Calculated properties

* CF$_{3}$C(O)CC(CF$_{3}$)O* → CF$_{2}$C(O)CC(CF$_{3}$)O* + F* step on the (101) face of Al/Cu-terminated θ-CuAl$_{2}$: r²SCAN+rVV10//rev-vdW-DF2 (remark: not checked against measurements) reaction energy (each species adsorbed separately) -1.33 eV
* otherwise uncovered (10$\bar{1}$0) surface of AlN, reaction Mg(C5H5)2(g) + NH2* → NH(MgC5H5)* + C5H6(g) (exchange with a surface group; the two bonds swap partners) at a surface Al atom, next to an H-covered N atom, in-plane cell area 1.23 nm²: RPBE//r²SCAN+rVV10 (remark: not checked against measurements) reaction energy (from the separated reactants to the separated products) 1.29 eV, reaction energy (from the separated reactants to the adsorbed products, before desorption) 1.16 eV, desorption energy of the gaseous product 0.14 eV